Simulation summary

With r²SCAN, we obtain for orthorhombic RuSi2 (Cmce) an electron effective mass me* along the b direction of 0.83 m0, an electron effective mass along [100] of 1.4 m0 and an electron effective mass along the c axis of 2.6 m0. With r²SCAN, we obtain for monoclinic Sc3MgN (P21/m) a G of 43.3 GPa, an elastic modulus of 108 GPa, a Poisson ratio (ν) of 0.25, a D_calc of 3.00 g cm⁻³, a K of 71.7 GPa and a universal anisotropy of 2.2. With r2SCAN+rVV10, we obtain for monoclinic HgNpO2(TeO3)2 (C2/m) a nearest-neighbour bond length d(Np–O) of 1.78 angstrom, a nearest-neighbour bond length d(Te–O) of 1.88 angstrom and a nearest-neighbour bond length d(Hg–O) of 2.06 angstrom. With r²SCAN, we obtain for orthorhombic Mg6Ir5Cu (Cmmm) a reflectance at 450 nm of 57 %, a reflectance at 550 nm of 62 %, a reflectance at 633 nm of 68 % and a reflectance at 650 nm of 68 %. Calculations on tetragonal Bi2ZnMnO6 (P4mm) with r2SCAN+U yield a modulus of the zinc nuclear quadrupole coupling e²Qq/h of 14.9 MHz, a highest pure quadrupole resonance frequency of zinc of 4.47 MHz, an EFG tensor eigenvalue Vzz for Mn of 6.15 ×10²¹ V/m², a ηQ(Mn) of 0.00, a modulus of the manganese nuclear quadrupole coupling e²Qq/h of 49.1 MHz and a highest pure quadrupole resonance frequency of manganese of 14.7 MHz. With r2SCAN shifted to the HSE06 gap, we obtain for rhombohedral TlOsF6 (R-3m) a static index of refraction (electronic only) of 1.68, an optical dielectric constant of 2.84, an index of refraction at 589 nm of 1.71, a zero-frequency electronic birefringence Δn(0) of 0.011, a Δn(589 nm) of 0.012 and a constringence of 31. With r²SCAN, we obtain for monoclinic TiVMn2As4 (P2/m) a Fermi-level DOS projected onto Ti 3d orbitals (per eV per Ti atom) of 1.10, a Fermi-level DOS projected onto V 3d orbitals (per eV per V atom) of 0.80, a Fermi-level DOS projected onto Mn 3d orbitals (per eV per Mn atom) of 0.41, a Fermi-level DOS projected onto As 4s orbitals (per eV per As atom) of 0.014 and a Fermi-level DOS projected onto As 4p orbitals (per eV per As atom) of 0.19. Calculations on rhombohedral Li2PtI6 (R-3) with r2SCAN+rVV10 yield an EFG tensor eigenvalue Vzz for Li of 0.008 ×10²¹ V/m², a ηQ(Li) of 0.00, a modulus of the lithium nuclear quadrupole coupling e²Qq/h of 0.0076 MHz, a highest pure quadrupole resonance frequency of lithium of 0.0038 MHz, an EFG tensor eigenvalue Vzz for I of 77.5 ×10²¹ V/m² and a ηQ(I) of 0.07. Calculations on trigonal CaLaAu2Zn2 (P-3m1) with r²SCAN yield an incompressibility of 62 GPa. Calculations on monoclinic C14H12O2Se (C2/c) with r2SCAN+rVV10 yield a mean Bader atomic volume of carbon of 10.6 Å3, a mean Bader atomic volume of hydrogen of 6.4 Å3, a mean Bader atomic volume of oxygen of 14.2 Å3 and a mean Bader atomic volume of selenium of 19.0 Å3. With r2SCAN+rVV10, we obtain for orthorhombic BaAg2GeSe4 (I222) a ΔE(VB1–VB2) of 1.65 eV. With r²SCAN, we obtain for tetragonal Zr3TlIn2 (P4/mmm) a Fermi-level DOS projected onto Zr 4d orbitals (per eV per Zr atom) of 0.88, a Fermi-level DOS projected onto Tl 6s orbitals (per eV per Tl atom) of 0.039, a Fermi-level DOS projected onto Tl 6p orbitals (per eV per Tl atom) of 0.18, a Fermi-level DOS projected onto In 5s orbitals (per eV per In atom) of 0.017 and a Fermi-level DOS projected onto In 5p orbitals (per eV per In atom) of 0.17. With r2SCAN+U, we obtain for trigonal KCaUBr6 (P-31c) a magnetic moment at the U site of 2.79 μ_B. With r²SCAN, we obtain for tetragonal SrPtGe3 (I4mm) a mean Bader atomic volume of strontium of 18.4 Å3, a mean Bader atomic volume of platinum of 25.2 Å3 and a mean Bader atomic volume of germanium of 19.8 Å3. With r²SCAN, we obtain for rhombohedral CaPdAu2 (R-3m) an optical absorption per unit volume of a small spherical particle in water between 400 and 700 nm of 23 μm²/μm³ and an optical absorption per unit volume of a small spherical particle in water between 700 and 1350 nm of 5.6 μm²/μm³. With r²SCAN, we obtain for monoclinic DySCl (P21/c) a Pugh's ductility index (B/G) of 2.24, a longitudinal sound velocity vL of 4.30 km/s, a shear-wave speed cs of 2.27 km/s, an average sound velocity of 2.54 km/s, a ΘD of 260 K and a minimum lattice thermal conductivity of 0.58 W/m-K.